{"compound": "orthorhombic CrInScO₆", "space_group": "No. 42", "method": "hybrid DFT (HSE06)", "remark": "doubtful: it includes the strain energy of another functional's geometry", "mixing energy relative to In₂CrO₆ and Sc₂CrO₆ in the I4̄2m structure [meV/atom]": 14.97}